Calculations on Mo7Ta (space group Im-3m) with r²SCAN yield a rigidity modulus of 119 GPa and a modulus of elasticity in tension of 311 GPa.

Calculations on the HgSc4S2 (023) surface (space group Cmcm) with r²SCAN yield a workfunction of 3.22 eV.

Calculations on Ti4N5 (space group I4/m) with PBEsol with the coupling to phonons yield a Sommerfeld coefficient of 7.00 mJ/(mol K²).

Calculations on Cd2ZnTe3 (space group Cc) with HSE06 yield a calculated minimum direct band gap of 1.76 eV and a calculated band gap with SOC of 1.47 eV.